HSE03 predicts that the (110) chalcopyrite zinc tin antimonide surface (slab thickness = 8.9 Å) has an EA of 4.36 eV.

PET-MAD-S 1.6 (machine-learned potential) predicts that TaNbW<sub>2</sub>S<sub>5</sub>O<sub>3</sub> [Cm, No. 8] has a Voigt–Reuss–Hill shear modulus of 69.93 GPa, a Young's modulus (Voigt–Reuss–Hill average) of 184.0 GPa, a highest zone-center phonon frequency of the computed cell of 673.9 cm⁻¹, a mixing energy relative to TaNbW<sub>2</sub>O<sub>8</sub> and TaNbW<sub>2</sub>S<sub>8</sub> in the Cmm2 structure of 124.9 meV atom⁻¹, a Poisson's ratio (Voigt–Reuss–Hill average) of 0.316 and a longitudinal sound velocity v<sub>l</sub> (polycrystalline) of 5.937 km s⁻¹.

HSE06 predicts that ordered Ga<sub>0.375</sub>Al<sub>0.625</sub>N [P3m1, No. 156] has a theoretical width of the largest electronic gap close to E<sub>F</sub> of 4.444 eV and a theoretical HOMO-LUMO energy gap ΔE<sub>HL</sub> of 4.444 eV.

PBE gives the (11-20) CuPt-ordered GaP<sub>0.5</sub>As<sub>0.5</sub> surface (slab thickness = 4.0 Å) an EA of 3.65 eV.